Computed values

Ga3InAs4 at +1.7% strain / HSE with spin-orbit coupling, exact exchange interpolated by composition / lowest X- or L-valley energy relative to the Γ conduction-band minimum 0.595 eV